When a Zn atom (bonded to 4 O; 3.86 Å from the defect) at an O vacancy (charge +2; the missing O was bonded to 2 Ga and 1 Zn; nearest metals Zn at 2.0 Å, Ga at 2.3 Å, Ga at 2.6 Å, In at 3.0 Å and Ga at 3.7 Å) in amorphous In-Ga-Zn oxide (In:Ga:Zn = 1:4:1) is calculated with LAK on r2SCAN geometries (remark: such values missed their lab check; a learned potential made the glass; includes a lasting rearrangement of the glass), the ⁶⁷Zn quadrupole coupling constant (C_Q) is -15.1 MHz.
We ran HSE06 on r2SCAN geometries on a Zn atom (bonded to 4 O; 2.29 Å from the defect) at an O vacancy holding two H (charge 0; as two H on metals; the missing O was bonded to 4 Zn; nearest metals Zn at 1.9 Å, Zn at 1.9 Å, Zn at 2.3 Å, Zn at 2.4 Å and Zn at 3.1 Å) in amorphous In-Zn oxide (In:Zn = 1:5) (remark: such values missed their lab check; a learned potential made the glass; the sign means little, as η is near 1) and found that its ⁶⁷Zn quadrupole coupling constant (C_Q) is -26.9 MHz.
When a Zn atom (bonded to 4 O; 4.00 Å from the defect) at an O vacancy with one H 2.3 Å away (charge -1; as H on metal; the missing O was bonded to 2 Ga and 1 Zn; the metals nearest to the vacant site are Zn at 1.2 Å, Ga at 1.7 Å, Ga at 2.5 Å, Ga at 3.0 Å and Ga at 3.1 Å) in amorphous Ga-Zn oxide (Ga:Zn = 2:1) is calculated with DFT (r2SCAN) (remark: such values missed their lab check; a learned potential made the glass; metals trap two of the electrons), the ⁶⁷Zn quadrupole coupling constant (C_Q) is 51.6 MHz and the asymmetry ηQ of the quadrupole coupling tensor is 0.42.
We ran HSE06 on r2SCAN geometries on a Zn atom (bonded to 4 O; to 5 O without the defect; 2.41 Å from the defect) at an O vacancy (charge +2; the missing O was bonded to 1 Ga and 2 Zn; nearest metals Zn at 2.3 Å, Zn at 2.4 Å, Ga at 2.5 Å, Zn at 2.9 Å and Ga at 3.0 Å) in amorphous In-Ga-Zn-O (In:Ga:Zn = 1:3:6) (remark: such values missed their lab check; a learned potential made the glass) and found that its ⁶⁷Zn quadrupole coupling constant (C_Q) is 34.8 MHz.
When a Zn atom (bonded to 5 O; to 4 O without the defect; 3.86 Å from the defect) at an O vacancy holding two H (charge 0; as two H on metals; the missing O was bonded to 2 In and 1 Zn; nearest metals Zn at 1.8 Å, In at 1.9 Å, In at 2.4 Å, In at 3.1 Å and Zn at 3.6 Å) in amorphous InZnO_x (In/Zn = 1/2) is calculated with HSE06 on r2SCAN geometries (remark: such values missed their lab check; a learned potential made the glass), the ⁶⁷Zn quadrupole coupling constant (C_Q) is -20.4 MHz.
We ran LAK on r2SCAN geometries on a Zn atom (bonded to 4 O; 3.31 Å from the defect) at interstitial H (charge -1; as H on metal; nearest metals In at 1.8 Å, In at 2.1 Å, In at 2.8 Å, Ga at 3.1 Å and In at 3.2 Å) in amorphous In-Ga-Zn-O (In:Ga:Zn = 2:1:1) (remark: such values missed their lab check; a learned potential made the glass; usually not the lowest form at this charge) and found that its ⁶⁷Zn quadrupole coupling constant (C_Q) is 39.7 MHz.
When a Zn atom (with a share of the trapped electrons; neighbours O at 2.00, 2.02 and 2.07 Å; nearest metal In at 2.60 Å; 4.19 Å from the defect) at interstitial H (charge -1; as a hydroxyl; nearest metals Zn at 2.4 Å, In at 2.6 Å, Ga at 2.6 Å, In at 2.7 Å and In at 2.9 Å) in amorphous In-Ga-Zn-O (In:Ga:Zn = 3:1:1) is calculated with DFT (r2SCAN) (remark: such values missed their lab check; a learned potential made the glass; metals trap two of the electrons, and in HSE06 such forms are almost never as stable as charge +1; includes a lasting rearrangement of the glass; the sign means little, as η is near 1), the ⁶⁷Zn quadrupole coupling constant (C_Q) is -16.7 MHz and the asymmetry ηQ of the quadrupole coupling tensor is 0.96.
We ran LAK on r2SCAN geometries on a Zn atom (bonded to 4 O at 1.91 to 2.04 Å) in amorphous In-Ga-Zn-O (In:Ga:Zn = 5:1:6) (defect-free, melt-quenched sample 5) (remark: such values missed their lab check; a learned potential made the glass) and found that its ⁶⁷Zn quadrupole coupling constant (C_Q) is 17.0 MHz.
We ran DFT (r2SCAN) on a Zn atom (bonded to 4 O; 3.64 Å from the defect) at interstitial H (charge -1; as a hydroxyl; nearest metals Zn at 2.4 Å, Zn at 2.5 Å, Zn at 2.5 Å, Zn at 2.8 Å and Zn at 3.1 Å) in amorphous Ga-Zn oxide (Ga:Zn = 1:5) (remark: such values missed their lab check; a learned potential made the glass; it may ionize in a larger cell; metals trap two of the electrons, and in HSE06 such forms are almost never as stable as charge +1; the sign means little, as η is near 1) and found that its ⁶⁷Zn quadrupole coupling constant (C_Q) is 18.8 MHz and its asymmetry ηQ of the quadrupole coupling tensor is 0.93.
When a Zn atom (bonded to 4 O; 3.69 Å from the defect) at an O vacancy (charge +2; the missing O was bonded to 1 In and 3 Zn; nearest metals Zn at 2.2 Å, Zn at 2.2 Å, In at 2.6 Å, Zn at 2.6 Å and Zn at 3.5 Å) in amorphous InZnO_x (In/Zn = 1/3) is calculated with HSE06 on r2SCAN geometries (remark: such values missed their lab check; a learned potential made the glass), the ⁶⁷Zn quadrupole coupling constant (C_Q) is -18.5 MHz.
We ran LAK on r2SCAN geometries on a Zn atom (bonded to 4 O; 3.06 Å from the defect) at interstitial H (charge +1; as a hydroxyl; nearest metals Ga at 2.4 Å, Zn at 2.5 Å, Ga at 2.6 Å, Zn at 3.1 Å and Zn at 3.1 Å) in amorphous Ga-Zn oxide (Ga:Zn = 1:1) (remark: such values missed their lab check; a learned potential made the glass; includes a lasting rearrangement of the glass; the sign means little, as η is near 1) and found that its ⁶⁷Zn quadrupole coupling constant (C_Q) is -23.7 MHz.
We ran DFT (r2SCAN) on a Zn atom (bonded to 3 O; to 4 O without the defect; 1.85 Å from the defect) at an O vacancy (charge +2; the missing O was bonded to 3 Zn; nearest metals Zn at 1.8 Å, Zn at 1.9 Å, Ga at 3.0 Å, Ga at 3.1 Å and Ga at 3.2 Å) in amorphous GaZnO_x (Ga/Zn = 1/2) (remark: such values missed their lab check; a learned potential made the glass; includes a lasting rearrangement of the glass) and found that its ⁶⁷Zn quadrupole coupling constant (C_Q) is 46.5 MHz and its asymmetry ηQ of the quadrupole coupling tensor is 0.34.